First-principles data

CrCo2 in Fmmm was studied in PBEsol+DMFT, where its largest lasting moment of a d shell in the paramagnet equals 0.309 μB, its largest instantaneous moment of a d shell equals 2.012 μB and its mass enhancement of the quasiparticles equals 1.567.